We ran PET-MAD-S 1.6 (machine-learned potential) on tetragonal Ag2CuSbSe4 (space group I-4) and found that its mean atomic volume is 25.8 Å³ per atom.
We ran r²SCAN on CdZn4SeTe4 (space group Imm2) and found that its enthalpy of formation is -0.61 eV per atom.
We ran GGA-PBEsol on monoclinic Sr2AuBiO6 (space group C2/m) ((010) plane strained biaxially by +0.8%) (remark: without LO-TO splitting) and found that its highest-frequency Γ mode without LO–TO splitting is 659 1/cm.
We ran HSE on Li2AgAuZrS4 (space group I222) and found that its calculated direct band gap is 2.928 eV.
We ran WC on orthorhombic WCoIr (space group Imm2) and found that its density of states within about 0.2 eV of the Fermi energy is 1.052 states/eV per atom, its mean magnitude of the group velocity on the Fermi surface is 3.128 10⁵ m/s, its spin polarisation near the Fermi level is -32.62 % and its highest spin magnetic moment among all atomic sites is 0.910 μB.
We ran r²SCAN on tetragonal BaS3 (space group P-42_1m) and found that its lowest optical phonon frequency at Γ (imaginary shown as negative) is 68.88 1/cm, its one-third of the trace of the high-frequency dielectric tensor is 5.460 and its mean long-wavelength refractive index is 2.337.
We ran r2SCAN-L on orthorhombic VMo (space group Cmmm) and found that its mean atomic volume is 14.6 Å³ per atom.
We ran r²SCAN on cubic Ti3Ru (space group Fm-3m) (remark: doubtful: the cells may be in different spin or electronic states, so their differences needn't come from the stated change) and found that its enthalpy of formation is -0.30 eV per atom.